Computed values

Within DFT (PBEsol), PbBi₇Ru₄ (space group Cm) is found to have a volume of 23.6 Å^3/atom.
Within DFT-LDA, a 2D sheet of Ga₃InTeSe₃ (space group Cm) (1L) is found to have an electron effective mass m* of 0.14 m0.
Within PBEsol+DMFT, PtCo₃Sc₂ (space group R3̄m) is found to have a maximum PM-phase persistent d-shell moment of 0.350 Bohr magnetons and a maximum equal-time d-shell moment of 1.482 Bohr magnetons.
The neutral Sb vacancy (5-fold site) in Pd₄CaSr₂Sb₃ (space group P4̄m2) (30-atom supercell, elemental reference states) was studied in OFR2 (remark: doubtful: it includes the strain energy of another functional's geometry), where its E_f equals 2.70 eV.
The neutral Cu vacancy in CuMg₃Sr (space group P2₁/m) (60-atom supercell, elemental reference states) was studied in hybrid DFT (HSE06) (remark: doubtful: it includes the strain energy of another functional's geometry), where its E_f equals 0.54 eV.
The neutral Ag self-interstitial in Ag₄Sc₃Ge₂ (space group P31m) (27-atom supercell, elemental reference states) was studied in PET-OMat-S (machine-learned potential), where its E_f equals 2.38 eV.
Within optB86b-vdW, a neutral S-on-Se antisite (site 4 of 4) in Ge₆SSe₄Te (space group P3m1) (36-atom supercell, elemental reference states) (remark: doubtful: it includes the strain energy of another functional's geometry) is found to have an E_f of -0.19 eV.
A neutral N vacancy (site 5 of 8) in GaAl4B3N8 (space group Cm) (48-atom cell, from the pure elements) was studied in r²SCAN+D3(BJ)-ATM, where its E_f equals 5.49 eV.